Formula & Symmetry & System & Method & Result \\
\hline
Rh2Ni2Mg3In & Fmmm, no. 69 & -1.5% biaxial strain in the (100) plane & HSE03 & electronic density of states near the Fermi level (within about 0.2 eV) 0.189 states/eV per atom; energy difference ΔE with respect to the unstrained lattice 4.273 meV/atom; average in-plane stress (tensile positive) -3.019 GPa \\
Lu4Ti2MgZnN2 & I4/mmm, no. 139 & - & DFT-r2SCAN & electronic density of states near the Fermi level (within about 0.2 eV) 0.757 states/eV per atom \\
In2Al2As3N & Amm2, no. 38 & - & r2SCAN+D3(BJ) & electronic density of states near the Fermi level (within about 0.2 eV) 0.094 states/eV per atom \\
HfNiCuSi2 & I-4m2, no. 119 & - & DFT-r2SCAN & electronic density of states near the Fermi level (within about 0.2 eV) 0.246 states/eV per atom \\